Calculated properties

At the RPBE//rev-vdW-DF2 level, the reaction Al(N(CH3)2)3* → Al(N(CH3)2)2* + N(CH3)2* on Al-terminated θ-CuAl2(001) precovered with 8.2 Cl per nm² (simulation cell of 1.83 nm² in the surface plane) (remark: the surface itself rearranges; the layer rearranges into a higher form than its reference, and a lower one may exist; getting through the layer probably has a higher barrier; only an estimate, as no saddle converged; the reactant is unbound in this method, so this means little) shows an activation barrier from the adsorbed reactant of 3.20 eV.